DFT results

Q: What does r2SCAN with a full core hole give for the O atom (of those within 4 Å) whose 1s level changes most at an O vacancy (charge +2) in amorphous 1:3:6 indium-gallium-zinc oxide (remark: such values missed their lab check; a learned potential made the glass; some sites aren't minima in HSE06; most sites include a lasting rearrangement of the glass)?
A: The O K-edge XAS center-of-mass shift vs. the same atom with no defect (avg. of the 3 sites with 1 O–Ga and 2 O–Zn bonds) is 0.07 eV, the O K-edge XAS center-of-mass shift vs. the same atom with no defect (avg. of the 6 sites with 1 O–Ga and 3 O–Zn bonds) is -0.22 eV, the shift of the O K-edge absorption centroid relative to the same atom without the defect, mean over the 4 sites bonded to 1 In, 1 Ga and 1 Zn is -0.05 eV, the shift of the O K-edge absorption centroid relative to the same atom without the defect, mean over the 7 sites bonded to 1 In, 1 Ga and 2 Zn is -0.06 eV, the O K-edge XAS center-of-mass shift vs. the same atom with no defect (avg. of the 3 sites with 1 O–In and 3 O–Zn bonds) is 0.08 eV and the ΔE_centroid(O K-edge), defect minus pristine at the same atom, mean of 3 sites bonded to 4 Zn is -0.14 eV.

Task: estimate the r2SCAN with half a core hole result for a hydroxyl's O at interstitial H (charge +1) in amorphous In-Ga-Zn oxide (In:Ga:Zn = 1:1:2) (remark: such values missed their lab check; a learned potential made the glass; some sites include a lasting rearrangement of the glass).
Answer: average shift in the center of gravity of the O K-edge absorption spectrum relative to the same atom without the defect (34 sites) 1.37 eV, minimum signed shift among 34 sites of the O K-edge NEXAFS centroid from that of the same atom in the defect-free cell 0.86 eV, O K-edge absorption centroid shift relative to the same atom without the defect, maximum over 34 sites 1.77 eV, standard deviation (1σ) of the O K-edge absorption centroid shift over 34 sites 0.22 eV, O K-edge XAS center-of-mass shift vs. the same atom with no defect (avg. of the 4 sites with 1 O–Ga and 1 O–Zn bonds) 1.30 eV and O K-edge XAS center-of-mass shift vs. the same atom with no defect (avg. of the 7 sites with 2 O–In and 1 O–Zn bonds) 1.33 eV

Q: What does LAK with a full core hole on r2SCAN geometries give for a hydroxyl's O at interstitial H (charge +1) in amorphous 2:1:1 indium-gallium-zinc oxide (remark: such values missed their lab check; a learned potential made the glass; some sites aren't minima in HSE06; some sites include a lasting rearrangement of the glass)?
A: The average shift in the center of gravity of the O K-edge absorption spectrum relative to the same atom without the defect (33 sites) is 0.99 eV, the minimum signed shift among 33 sites of the O K-edge NEXAFS centroid from that of the same atom in the defect-free cell is 0.57 eV, the O K-edge absorption centroid shift relative to the same atom without the defect, maximum over 33 sites is 1.32 eV, the standard deviation (1σ) of the O K-edge absorption centroid shift over 33 sites is 0.19 eV, the O K-edge XAS center-of-mass shift vs. the same atom with no defect (avg. of the 7 sites with 2 O–In and 1 O–Zn bonds) is 1.07 eV and the ΔE_centroid(O K-edge), defect minus pristine at the same atom, mean of 8 sites bonded to 3 In is 0.92 eV.

Task: estimate the r2SCAN with a full core hole result for a hydroxyl's O at interstitial H (charge +1) in amorphous In-Zn oxide (In:Zn = 1:1) (remark: such values missed their lab check; a learned potential made the glass; some sites aren't minima in HSE06; some sites include a lasting rearrangement of the glass).
Answer: average shift in the center of gravity of the O K-edge absorption spectrum relative to the same atom without the defect (28 sites) 1.03 eV, minimum signed shift among 28 sites of the O K-edge NEXAFS centroid from that of the same atom in the defect-free cell 0.72 eV, O K-edge absorption centroid shift relative to the same atom without the defect, maximum over 28 sites 1.65 eV, standard deviation (1σ) of the O K-edge absorption centroid shift over 28 sites 0.24 eV, O K-edge XAS center-of-mass shift vs. the same atom with no defect (avg. of the 9 sites with 2 O–In and 1 O–Zn bonds) 1.02 eV and ΔE_centroid(O K-edge), defect minus pristine at the same atom, mean of 8 sites bonded to 3 In 1.17 eV